[PET-OMat-S (machine-learned potential)] GeIr3Ni3Si2 in P-6: lowest optical phonon at the zone centre (negative if imaginary) = 71.07 cm⁻¹